- Ca2Ga2Ge in C2/m: DFT (r2SCAN) interband contribution to ε_2 at 0.5 eV 32, interband contribution to ε_2 at 0.75 eV 25, interband contribution to ε_2 at 1 eV 27, interband contribution to ε_2 at 1.25 eV 27, interband contribution to ε_2 at 1.5 eV 25, interband contribution to ε_2 at 2 eV 23
- tetragonal Ga8In in I4/mmm: DFT (r2SCAN) interband contribution to ε_2 at 0.5 eV 112, interband contribution to ε_2 at 0.75 eV 55, interband contribution to ε_2 at 1 eV 51, interband contribution to ε_2 at 1.25 eV 49, interband contribution to ε_2 at 1.5 eV 45, interband contribution to ε_2 at 2 eV 17